Computed values

With r2SCAN+U+rVV10, we obtain for W17O47 (P2/m, #10) a formation energy per atom of -2.18 eV atom⁻¹.
With rev-vdW-DF2, we obtain for AsTeSe (C2/m, #12) a formation energy per atom of -0.03 eV atom⁻¹.
Calculations on ZrWO4 (I41/amd) with r2SCAN+rVV10 yield a formation energy per atom of -2.78 eV atom⁻¹.
Calculations on Ba3As2O6 (R-3m, #166) with r2SCAN yield a formation energy per atom of -2.43 eV atom⁻¹.
Calculations on CuHg2AlS4 (I-42m, #121) with HSE06 yield a formation energy per atom of -0.60 eV atom⁻¹.
Calculations on TaNb2Re (Immm) with r2SCAN yield a formation energy per atom of -0.28 eV atom⁻¹.
Calculations on Ag2BeSiS4 (Pc) with r2SCAN yield a formation energy per atom of -0.66 eV atom⁻¹.
With r2SCAN+rVV10, we obtain for MnNb3Se8 (P-6m2, #187) a formation energy per atom of -0.90 eV atom⁻¹.
Calculations on GeSeS (P21/c) with r2SCAN yield a formation energy per atom of -0.35 eV atom⁻¹.
Calculations on Sr3Ga2O6 (R3) with r2SCAN yield a formation energy per atom of -2.63 eV atom⁻¹.
With r2SCAN+rVV10, we obtain for ScS2 (P2_1/c, #14) (no spin) a formation energy per atom of -1.71 eV atom⁻¹.
Calculations on Ta4MoC4 (P3m1, #156) with r2SCAN yield a formation energy per atom of -0.59 eV atom⁻¹.
With r2SCAN, we obtain for tetragonal Y2Ge2O7 a formation energy per atom of -2.85 eV atom⁻¹.
Calculations on Fe4Ti2O9 (P-3, #147) with r2SCAN yield a formation energy per atom of -2.25 eV atom⁻¹.
With r2SCAN, we obtain for Na2Pd3O4 (Immm, #71) a formation energy per atom of -1.01 eV atom⁻¹.
With r2SCAN, we obtain for Er2Mo2C3 (C2/m, #12) a formation energy per atom of -0.50 eV atom⁻¹.
With r2SCAN+rVV10, we obtain for Ag8BiTe6 (R-3, #148) a formation energy per atom of -0.07 eV atom⁻¹.
With r2SCAN, we obtain for YZrCo6 (R3m) a formation energy per atom of -0.13 eV atom⁻¹.
Calculations on ZrTaS4 (P2/m, #10) with r2SCAN+D4 yield a formation energy per atom of -1.47 eV atom⁻¹.
Calculations on SrSc2Pt3 (P4/mmm, #123) with r2SCAN yield a formation energy per atom of -1.15 eV atom⁻¹.
Calculations on CaMg3Zn12S16 (I-43m, #217) with r2SCAN yield a formation energy per atom of -1.16 eV atom⁻¹.
Calculations on Cu7AgP16 (P1, #1) with r2SCAN yield a formation energy per atom of -0.14 eV atom⁻¹.
With HSE06, we obtain for Ti2Sn3O10 (P-42_1m, #113) a formation energy per atom of -2.26 eV atom⁻¹.
Calculations on MgAg4In (C2/m, #12) with r2SCAN yield a formation energy per atom of -0.11 eV atom⁻¹.